Calculated properties

Q: What does HSE06 give for the zirconium lead oxide Zr3PbO8 (space group C222, No. 21)?
A: The mixing energy relative to PbO2 and ZrO2 in the I41/amd structure is 16.37 meV/atom.

Task: estimate the r²SCAN result for the zirconium lead oxide ZrPbO4 (space group I-4m2, No. 119) (remark: doubtful: the cell and its end members may not have kept one structure).
Answer: mixing energy relative to PbO2 and ZrO2 in the I41/amd structure 23.48 meV/atom